First-principles data

compound	system	functional	remark	result
reaction Mo((CH3)3CN)2(N(CH3)2)2* → Mo(CH3C(CH2)(CH3)N)((CH3)3CN)(N(CH3)2)2* + H* on Mo(110) precovered with 11.4 Si per nm²	cell cross-section 1.75 nm^2	harmonic transition-state theory on rev-vdW-DF2	this method missed its lab check on clean surfaces' barriers; may be too fast, as any rise to the separated fragments isn't counted	log10 of the probability of reaction per surface impingement from the gas at 300 °C -1.4
reaction Ru(tmm)(CO)3* → Ru(CO)3* + tmm* on Ru(0001) precovered with 3.1 tmm per nm²	1.59 nm² cell, tmm: trimethylenemethane	harmonic transition-state theory on RPBE//rev-vdW-DF2	only an estimate, as no saddle converged; may be too fast, as any rise to the separated fragments isn't counted	log10 of the unblocked reaction probability per gas-surface encounter at 300 °C (no blocking by the layer) -60.8